Computed values

La2MoO6 (No. 162) was studied in DFT-PBEsol, where its elastic modulus C13 equals 116.8 GPa, its elastic modulus C33 equals 190.3 GPa, its elastic modulus C44 equals 55.66 GPa, its VRH Poisson's ratio equals 0.382, its longitudinal sound velocity vl (polycrystalline) equals 5.978 km s⁻¹ and its transverse elastic wave velocity in the polycrystal equals 2.617 km s⁻¹. Within r2SCAN+D3(BJ), cadmium iodide (No. 137) (on the lattice of HgI2) is found to have an elastic modulus C13 of 10.69 GPa, an elastic modulus C33 of 15.53 GPa, an elastic modulus C44 of 7.58 GPa and a VRH Poisson's ratio of 0.313. When unstrained CdI2 (CdI2 type, P-3m1) is measured, the Poisson's ratio is 0.305 (298 K, Hill average from single-crystal constants, Brillouin scattering).